First-principles data

With r2SCAN, we obtain for orthorhombic Na2BeO2 (space group Ibam) (species: H2O Na) an exothermicity of the H2O uptake reaction of 1.73 eV per molecule, a H2O mass uptake (step 1) of 20.7 %, an energy given off on taking up solid Na of 0 eV per Na atom and a weight gain in the first step of sodium uptake of 0.0 %.